DFT results

formula & case & theory & remark & log10(k$_f$/s⁻¹) at 100 °C starting from the adsorbed pre-reaction complex & log10(k$_f$/s⁻¹) at 200 °C starting from the adsorbed pre-reaction complex & log10(k$_f$/s⁻¹) at 300 °C starting from the adsorbed pre-reaction complex & log10(k$_f$/s⁻¹) at 400 °C starting from the adsorbed pre-reaction complex \\
\hline
hydroxylated α-cristobalite SiO$_2$(101) (single silanols, 4.9 OH/nm²) & reaction O-Nb(OEt)4* + H2O → O-Nb(OH)(OEt)3* + EtOH (co-reactant's ligand exchange; following O-H* + Nb(OEt)5 → O-Nb(OEt)4* + EtOH; the grafted Nb is bonded to one O and one OH of the surface), 1.63 nm² cell & transition-state theory on r2SCAN+rVV10 & this method missed its lab check on barriers; the products lie above the transition state & 10.2 & 10.7 & 11.0 & 11.2 \\